Simulation summary

According to r²SCAN+rVV10 with PBEsol's Born charges and ε∞, perovskite-phase SrTiO3 ((001) film clamped to the lattice of SrVO3, space group I4cm, pseudocubic axes a ≤ b, single domain at 0 K and fixed strain) (remark: this method missed its lab check; the cell is polar, so this may be a frozen ferroelectric's response; omits the quantum motion that keeps real SrTiO3 non-polar) has an out-of-plane ε_r between E = −1 and +1 MV/cm of 61.6, an induced out-of-plane polarisation at a field of 1 MV/cm, in the stiffer sense of 4.26 μC cm⁻² and an out-of-plane W_st at 1 MV/cm (stiffer field polarity) of 2.04 J/cm³.
At the r²SCAN+rVV10 with PBEsol's Born charges and ε∞ level, a coherent, periodic multilayer of rock-salt-type MgO and BeO with layers parallel to (001) (2 and 1 cation planes in turn, stress-free, space group Cc, pseudocubic axes a ≤ b, single domain at 0 K and fixed strain) (remark: not checked against measurements; the rock-salt cell is probably only metastable; functionals give different forms of the rock-salt cell; functionals give different space groups; r2SCAN+rVV10 misses the rise in permittivity seen in real (Be,Mg)O films) shows a relative permittivity perpendicular to the layers, evaluated between ±1 MV/cm of 9.52, a polarization induced by 1 MV/cm (normal to the layers, in the stiffer sense) of 0.75 μC/cm², an energy density stored at 1 MV/cm (normal to the layers, in the stiffer sense) of 0.37 J/cm³, a polarization induced by 1 MV/cm (normal to the layers, in the softer sense) of 0.75 μC/cm² and an energy density stored at 1 MV/cm (normal to the layers, in the softer sense) of 0.39 J/cm³.
At the DFT (PBEsol) level, anatase TiO2 co-doped with 1 In and 1 Ta on Ti sites per 8 formula units (lowest-energy config. found, stress = 0, SG P2, ideal anatase axes, a ≤ b, single domain, const. strain, T = 0 K) (remark: the same calculation in r2SCAN+rVV10 missed its lab check; functionals disagree on whether it's polar; the cell is polar, so this may be a frozen ferroelectric's response; its symmetry isn't settled) shows an effective k value along b over ±1 MV/cm of 96.9, a polarization change ΔP along b under a field of 1 MV/cm applied in the stiffer sense of 7.02 μC cm⁻², a dielectric energy density at 1 MV/cm applied in the less easily polarised sense of the b axis of 2.97 J/cm³, a b-axis polarization induced by a 1 MV/cm field of the softer polarity of 9.96 μC cm⁻² and an energy stored per unit volume in a 1 MV/cm field along the softer of the ±b directions of 3.05 J/cm³.
At the DFT-LDA level, Ruddlesden-Popper Sr2TiO4 with 2 La_Sr + 2 Al_Ti in a supercell of 4 formula units (lowest arrangement found, stress-free, space group Pmma, the ideal Ruddlesden-Popper cell's axes a ≤ b, single domain at 0 K and fixed strain) (remark: the same calculation in r2SCAN+rVV10 missed its lab check) shows an effective k value along b over ±1 MV/cm of 28.8, an induced dielectric polarization P_ind (E ∥ b, 1 MV/cm) of 2.46 μC cm⁻² and a stored energy density at 1 MV/cm along the b axis of 1.22 J/cm³.
According to r²SCAN+rVV10 with PBEsol's Born charges and ε∞, anatase TiO2 with 1 Gd for Ti and 1 Ta for Ti in 8 formula units (lowest arrangement found, stress-free, space group P1, the ideal anatase cell's axes a ≤ b, single domain at 0 K and fixed strain) (remark: this method missed its lab check; seems to include a switch that may be irreversible; the cell is polar, so this may be a frozen ferroelectric's response) has an effective k value along b over ±1 MV/cm of 99.3, a polarization change ΔP along b under a field of 1 MV/cm applied in the stiffer sense of 4.55 μC cm⁻², a dielectric energy density at 1 MV/cm applied in the less easily polarised sense of the b axis of 2.23 J/cm³, a b-axis polarization induced by a 1 MV/cm field of the softer polarity of 12.85 μC cm⁻² and an energy stored per unit volume in a 1 MV/cm field along the softer of the ±b directions of 2.33 J/cm³.
According to r²SCAN+rVV10 with PBEsol's Born charges and ε∞, perovskite-phase SrTiO3 ((001) film at +0.5% biaxial strain, space group Ima2, pseudocubic axes a ≤ b, single domain at 0 K and fixed strain) (remark: this method missed its lab check; the cell is polar, so this may be a frozen ferroelectric's response; its symmetry isn't settled; omits the quantum motion that keeps real SrTiO3 non-polar) has an out-of-plane ε_r between E = −1 and +1 MV/cm of 192, a through-thickness polarization induced by a 1 MV/cm field of 16.89 μC cm⁻² and an energy density ∫E dP on charging to 1 MV/cm along the surface normal of 6.04 J/cm³.
According to DFT-LDA, anatase-type TiO2 (film with -3% equibiaxial strain in the (112) plane, C2/c symmetry, ideal anatase axes ordered a ≤ b, monodomain, cell fully clamped, 0 K) (remark: the same calculation in r2SCAN+rVV10 missed its lab check) has an out-of-plane ε_r between E = −1 and +1 MV/cm of 54.1, a through-thickness polarization induced by a 1 MV/cm field of 4.70 μC cm⁻² and an energy density ∫E dP on charging to 1 MV/cm along the surface normal of 2.34 J/cm³.
According to DFT-LDA, perovskite SrTiO3 with 1 Sc for Ti and 1 interstitial H in 4 formula units (lowest arrangement found, stress-free, space group P1, pseudocubic axes a ≤ b ≤ c, single domain at 0 K and fixed strain) (remark: the same calculation in r2SCAN+rVV10 missed its lab check; the cell is polar, so this may be a frozen ferroelectric's response; omits the quantum motion that keeps real SrTiO3 non-polar) has an effective k value along b over ±1 MV/cm of 90.2, a polarization change ΔP along b under a field of 1 MV/cm applied in the stiffer sense of 7.75 μC cm⁻², a dielectric energy density at 1 MV/cm applied in the less easily polarised sense of the b axis of 3.39 J/cm³, a b-axis polarization induced by a 1 MV/cm field of the softer polarity of 8.05 μC cm⁻² and an energy stored per unit volume in a 1 MV/cm field along the softer of the ±b directions of 3.52 J/cm³.
At the DFT-LDA level, perovskite-phase LaLuO3 (pseudomorphic (001) layer, in-plane strain ε_xx = ε_yy = -2%, P21/m, pseudocubic axes b ≥ a, one domain, constant-strain conditions at 0 K) (remark: not checked against measurements) shows an out-of-plane ε_r between E = −1 and +1 MV/cm of 31.4, a through-thickness polarization induced by a 1 MV/cm field of 2.69 μC cm⁻² and an energy density ∫E dP on charging to 1 MV/cm along the surface normal of 1.35 J/cm³.
At the DFT-LDA level, perovskite-phase BaTiO3 ((111) film at +2% biaxial strain, space group Cm, pseudocubic axes a ≤ b ≤ c, single domain at 0 K and fixed strain) (remark: the same calculation in r2SCAN+rVV10 missed its lab check; the cell is polar, so this may be a frozen ferroelectric's response) shows an out-of-plane ε_r between E = −1 and +1 MV/cm of 48.4, an induced out-of-plane polarisation at a field of 1 MV/cm, in the stiffer sense of 4.19 μC cm⁻² and an out-of-plane W_st at 1 MV/cm (stiffer field polarity) of 2.11 J/cm³.
According to r²SCAN+rVV10 with PBEsol's Born charges and ε∞, rutile TiO2 with 1 Ca for Ti and 1 O vacancy in 16 formula units (lowest arrangement found, stress-free, space group Fmm2, the ideal rutile cell's axes a ≤ b, single domain at 0 K and fixed strain) (remark: this method missed its lab check; the rutile cell can't hold a distortion that may lower it; undoped rutile TiO2 comes out much too soft) has a ΔD/(ε_0 ΔE) along c between E = ±1 MV/cm of 162, a change in c-axis polarization from 0 to 1 MV/cm of 14.24 μC cm⁻² and a stored energy density at 1 MV/cm along the c axis of 6.67 J/cm³.
According to DFT (PBEsol), rutile TiO2 with 2 Al for Ti and 1 O vacancy in 16 formula units (lowest arrangement found, (100) film at +1% biaxial strain, space group P1, the ideal rutile cell's axes, single domain at 0 K and fixed strain) (remark: the same calculation in r2SCAN+rVV10 missed its lab check; the rutile cell can't hold a distortion that may lower it; the cell is polar, so this may be a frozen ferroelectric's response; undoped rutile TiO2 comes out much too soft) has an out-of-plane ε_r between E = −1 and +1 MV/cm of 91.7, an induced out-of-plane polarisation at a field of 1 MV/cm, in the stiffer sense of 7.80 μC cm⁻² and an out-of-plane W_st at 1 MV/cm (stiffer field polarity) of 3.89 J/cm³.
At the DFT (PBEsol) level, rutile TiO2 with 1 Ba_Ti and 1 V_O per 8-f.u. cell (lowest-energy configuration found, relaxed at zero stress, space group Cm, ideal rutile axes a ≤ b, single domain, clamped, 0 K) (remark: the same calculation in r2SCAN+rVV10 missed its lab check; the rutile cell is partly reconstructed; undoped rutile TiO2 comes out much too soft) shows a ΔD/(ε_0 ΔE) along c between E = ±1 MV/cm of 28.5, a field-induced polarization at 1 MV/cm along c (stiffer field polarity) of 2.43 μC cm⁻², a stored energy per unit volume at 1 MV/cm applied along c in the stiffer sense of 1.21 J/cm³, an induced polarization at 1 MV/cm in the softer direction along the c axis of 2.44 μC cm⁻² and a W_st at 1 MV/cm (field along the softer of ±c) of 1.22 J/cm³.
According to DFT-LDA, perovskite-type BaZrO3 in which calcium replaces 6 of the barium atoms in 8 formula units (one quasi-random atomic arrangement, lattice vectors frozen at their stress-free values, symmetry P42mc, pseudo-cubic axes a, b, c from shortest to longest, one domain at 0 K) (remark: not checked against measurements; the perovskite cell's tilts and polarity may come from its cation order; the cell is polar, so this may be a frozen ferroelectric's response) has a ΔD/(ε_0 ΔE) along c between E = ±1 MV/cm of 75.4, a change in c-axis polarization from 0 to 1 MV/cm of 6.59 μC cm⁻² and a stored energy density at 1 MV/cm along the c axis of 3.15 J/cm³.
According to DFT-LDA, (Ga + Sb)-doped rutile TiO2 (8-f.u. cell, Ti sites substituted with 2 Ga and 2 Sb) (lowest arrangement found, stress-free, space group Cmmm, the ideal rutile cell's axes a ≤ b, single domain at 0 K and fixed strain) (remark: the same calculation in r2SCAN+rVV10 missed its lab check; undoped rutile TiO2 comes out much too soft) has a ΔD/(ε_0 ΔE) along c between E = ±1 MV/cm of 75.7, a change in c-axis polarization from 0 to 1 MV/cm of 6.61 μC cm⁻² and a stored energy density at 1 MV/cm along the c axis of 3.21 J/cm³.
At the DFT (PBEsol) level, a rutile TiO2 supercell (8 formula units) with 2 P substituting for Ti and 2 N for O (lowest-energy configuration found, relaxed to zero stress, space group C2, ideal rutile axes with a ≤ b, single domain at 0 K and constant strain) (remark: the same calculation in r2SCAN+rVV10 missed its lab check; the rutile cell is partly reconstructed; undoped rutile TiO2 comes out much too soft) shows a ΔD/(ε_0 ΔE) along c between E = ±1 MV/cm of 47.0, a change in c-axis polarization from 0 to 1 MV/cm of 4.07 μC cm⁻² and a stored energy density at 1 MV/cm along the c axis of 2.03 J/cm³.
According to r²SCAN+rVV10 with PBEsol's Born charges and ε∞, anatase TiO2 with 2 Sc for Ti and 1 W for Ti in 16 formula units (lowest arrangement found, stress-free, space group P-4m2, the ideal anatase cell's axes a ≤ b, single domain at 0 K and fixed strain) (remark: this method missed its lab check; functionals give different space groups) has an effective k value along b over ±1 MV/cm of 69.1, an induced dielectric polarization P_ind (E ∥ b, 1 MV/cm) of 6.03 μC cm⁻² and a stored energy density at 1 MV/cm along the b axis of 2.54 J/cm³.
According to DFT (PBEsol), the 4-formula-unit perovskite SrTiO3 cell containing 1 Y and 1 Ta in place of Ti atoms (lowest-energy configuration found, zero stress, space group P1, pseudocubic axes a ≤ b ≤ c, single-domain response at 0 K and constant strain) (remark: the same calculation in r2SCAN+rVV10 missed its lab check; the field probably drives it into or near another form; the cell is polar, so this may be a frozen ferroelectric's response; omits the quantum motion that keeps real SrTiO3 non-polar) has an ε_r along a between E = −1 and +1 MV/cm of 110, an induced polarization P_ind (1 MV/cm, E ∥ a, stiffer sense) of 5.37 μC cm⁻², an energy storage density at 1 MV/cm along the a axis, in the stiffer sense of 2.53 J/cm³, a field-induced polarization along a at 1 MV/cm (softer sense) of 13.95 μC cm⁻² and an ESD at 1 MV/cm along a (softer bias polarity) of 8.08 J/cm³.
At the DFT (PBEsol) level, anatase TiO2 with 4 Al for Ti and 2 O vacancies in 12 formula units (one quasi-random cell, stress-free, space group P1, the ideal anatase cell's axes a ≤ b, single domain at 0 K and fixed strain) (remark: the same calculation in r2SCAN+rVV10 missed its lab check) shows an effective k value along b over ±1 MV/cm of 16.6, a polarization change ΔP along b under a field of 1 MV/cm applied in the stiffer sense of 1.38 μC cm⁻², a dielectric energy density at 1 MV/cm applied in the less easily polarised sense of the b axis of 0.68 J/cm³, a b-axis polarization induced by a 1 MV/cm field of the softer polarity of 1.39 μC cm⁻² and an energy stored per unit volume in a 1 MV/cm field along the softer of the ±b directions of 0.70 J/cm³.
According to r²SCAN+rVV10 with PBEsol's Born charges and ε∞, Ca3Zr2O7 (Ruddlesden-Popper) ((001) film at +2% biaxial strain, space group Cmc21, the ideal Ruddlesden-Popper cell's axes a ≤ b, single domain at 0 K and fixed strain) (remark: not checked against measurements) has an out-of-plane ε_r between E = −1 and +1 MV/cm of 19.6, a through-thickness polarization induced by a 1 MV/cm field of 1.64 μC cm⁻² and an energy density ∫E dP on charging to 1 MV/cm along the surface normal of 0.82 J/cm³.
At the r²SCAN+rVV10 with PBEsol's Born charges and ε∞ level, perovskite-type CaTiO3 in which tin replaces 5 of the titanium atoms in 8 formula units (one stress-free quasi-random supercell, space group: P1, pseudocubic axes: a ≤ b ≤ c, single domain, temperature: 0 K, strain: fixed) (remark: not checked against measurements; seems to include a switch that may be irreversible; r2SCAN+rVV10 overestimates undoped CaTiO3's permittivity) shows an ε_r along a between E = −1 and +1 MV/cm of 88.7, an induced polarization P_ind (1 MV/cm, E ∥ a, stiffer sense) of 2.73 μC cm⁻², an energy storage density at 1 MV/cm along the a axis, in the stiffer sense of 1.33 J/cm³, a field-induced polarization along a at 1 MV/cm (softer sense) of 12.80 μC cm⁻² and an ESD at 1 MV/cm along a (softer bias polarity) of 5.52 J/cm³.
At the r²SCAN+rVV10 with PBEsol's Born charges and ε∞ level, a (110) superlattice of rutile TiO2 and ZrO2 (3 and 1 cation planes in turn, stress-free, space group Pm, the ideal rutile cell's axes a ≤ b, single domain at 0 K and fixed strain) (remark: this method missed its lab check; the rutile cell can't hold a distortion that may lower it; functionals give different space groups; the cell is polar, so this may be a frozen ferroelectric's response; undoped rutile TiO2 comes out much too soft) shows a relative permittivity perpendicular to the layers, evaluated between ±1 MV/cm of 100, an electric-field-induced polarisation along the stacking direction at 1 MV/cm of 8.78 μC cm⁻² and a capacitive energy density with an electric field of 1 MV/cm across the layers of 4.21 J/cm³.
At the r²SCAN+rVV10 with PBEsol's Born charges and ε∞ level, a (001)-oriented SrTiO3/CaTiO3 perovskite superlattice (1 and 1 cation planes in turn, stress-free, space group Pmc21, pseudocubic axes a ≤ b, single domain at 0 K and fixed strain) (remark: this method missed its lab check; the cell is polar, so this may be a frozen ferroelectric's response; omits the quantum motion that keeps real SrTiO3 non-polar) shows a relative permittivity perpendicular to the layers, evaluated between ±1 MV/cm of 187, an electric-field-induced polarisation along the stacking direction at 1 MV/cm of 16.47 μC cm⁻² and a capacitive energy density with an electric field of 1 MV/cm across the layers of 6.24 J/cm³.
At the DFT (PBEsol) level, perovskite-phase SrSnO3 ((111) layer, +2% equibiaxial strain, P21/c monodomain, pc axes a ≤ b ≤ c, constant-strain conditions at 0 K) (remark: not checked against measurements) shows an out-of-plane ε_r between E = −1 and +1 MV/cm of 16.6, a through-thickness polarization induced by a 1 MV/cm field of 1.38 μC cm⁻² and an energy density ∫E dP on charging to 1 MV/cm along the surface normal of 0.69 J/cm³.
At the DFT-LDA level, rutile TiO2 with 1 Al for Ti and 1 F for O in 8 formula units (lowest arrangement found, (110) film at 0% biaxial strain, space group Cm, the ideal rutile cell's axes a ≤ b, single domain at 0 K and fixed strain) (remark: the same calculation in r2SCAN+rVV10 missed its lab check; the cell is polar, so this may be a frozen ferroelectric's response; undoped rutile TiO2 comes out much too soft) shows an out-of-plane ε_r between E = −1 and +1 MV/cm of 112, an induced out-of-plane polarisation at a field of 1 MV/cm, in the stiffer sense of 6.94 μC cm⁻² and an out-of-plane W_st at 1 MV/cm (stiffer field polarity) of 3.21 J/cm³.
At the DFT-LDA level, anatase TiO2 with 1 Al for Ti and 1 interstitial Li in 16 formula units (lowest arrangement found, stress-free, space group C2, the ideal anatase cell's axes a ≤ b, single domain at 0 K and fixed strain) (remark: the same calculation in r2SCAN+rVV10 missed its lab check) shows an effective k value along b over ±1 MV/cm of 49.3, a polarization change ΔP along b under a field of 1 MV/cm applied in the stiffer sense of 4.27 μC cm⁻², a dielectric energy density at 1 MV/cm applied in the less easily polarised sense of the b axis of 2.12 J/cm³, a b-axis polarization induced by a 1 MV/cm field of the softer polarity of 4.28 μC cm⁻² and an energy stored per unit volume in a 1 MV/cm field along the softer of the ±b directions of 2.13 J/cm³.
According to r²SCAN+rVV10 with PBEsol's Born charges and ε∞, perovskite SrTiO3 with 2 Y substituting for Sr and 1 Sr vacancy per 8 formula units (lowest arrangement found, stress-free, space group Pmm2, pseudocubic axes a ≤ b ≤ c, single domain at 0 K and fixed strain) (remark: this method missed its lab check; the cell is polar, so this may be a frozen ferroelectric's response; omits the quantum motion that keeps real SrTiO3 non-polar) has an effective k value along b over ±1 MV/cm of 76.7, an induced dielectric polarization P_ind (E ∥ b, 1 MV/cm) of 6.71 μC cm⁻² and a stored energy density at 1 MV/cm along the b axis of 3.26 J/cm³.
At the DFT-LDA level, the rutile phase of TiO2 ((101) epi layer, fully strained to MoO2, sp. gr. P1, ideal rutile a, b, c axes, single domain at 0 K, fixed-strain boundary conditions) (remark: the same calculation in r2SCAN+rVV10 missed its lab check; undoped rutile TiO2 comes out much too soft) shows an out-of-plane ε_r between E = −1 and +1 MV/cm of 161, an induced out-of-plane polarisation at a field of 1 MV/cm, in the stiffer sense of 13.95 μC cm⁻² and an out-of-plane W_st at 1 MV/cm (stiffer field polarity) of 7.18 J/cm³.
According to r²SCAN+rVV10 with PBEsol's Born charges and ε∞, perovskite-type BaTiO3 in which tin replaces 2 of the titanium atoms in 8 formula units (one quasi-random cell, stress-free, space group Cm, pseudocubic axes a ≤ b ≤ c, single domain at 0 K and fixed strain) (remark: this method missed its lab check; the cell is polar, so this may be a frozen ferroelectric's response) has an effective k value along b over ±1 MV/cm of 41.3, a polarization change ΔP along b under a field of 1 MV/cm applied in the stiffer sense of 3.01 μC cm⁻², a dielectric energy density at 1 MV/cm applied in the less easily polarised sense of the b axis of 1.46 J/cm³, a b-axis polarization induced by a 1 MV/cm field of the softer polarity of 4.13 μC cm⁻² and an energy stored per unit volume in a 1 MV/cm field along the softer of the ±b directions of 2.24 J/cm³.
At the r²SCAN+rVV10 with PBEsol's Born charges and ε∞ level, Be-doped anatase TiO2 with 1 Be substituting for Ti and 1 oxygen vacancy per 16 formula units (lowest-energy config. found, stress = 0, SG P1, ideal anatase axes, a ≤ b, single domain, const. strain, T = 0 K) (remark: this method missed its lab check; the cell is polar, so this may be a frozen ferroelectric's response) shows an effective k value along b over ±1 MV/cm of 46.4, a polarization change ΔP along b under a field of 1 MV/cm applied in the stiffer sense of 3.98 μC cm⁻², a dielectric energy density at 1 MV/cm applied in the less easily polarised sense of the b axis of 1.97 J/cm³, a b-axis polarization induced by a 1 MV/cm field of the softer polarity of 4.06 μC cm⁻² and an energy stored per unit volume in a 1 MV/cm field along the softer of the ±b directions of 2.02 J/cm³.
According to DFT-LDA, anatase TiO2 co-doped with 4 Al and 4 Sb on Ti sites per 8 formula units (lowest-energy configuration in the search, zero-stress geometry, symmetry P2/c, a ≤ b along the parent anatase axes, single-domain crystal at constant strain, 0 K) (remark: the same calculation in r2SCAN+rVV10 missed its lab check) has an effective k value along b over ±1 MV/cm of 9.22, an induced dielectric polarization P_ind (E ∥ b, 1 MV/cm) of 0.73 μC cm⁻² and a stored energy density at 1 MV/cm along the b axis of 0.36 J/cm³.
According to DFT-LDA, an anatase-phase TiO2/SnO2 superlattice with (001) interfaces (2 and 2 cation planes in turn, stress-free, space group Pmma, the ideal anatase cell's axes a ≤ b, single domain at 0 K and fixed strain) (remark: the same calculation in r2SCAN+rVV10 missed its lab check) has a relative permittivity perpendicular to the layers, evaluated between ±1 MV/cm of 13.5, an electric-field-induced polarisation along the stacking direction at 1 MV/cm of 1.10 μC cm⁻² and a capacitive energy density with an electric field of 1 MV/cm across the layers of 0.55 J/cm³.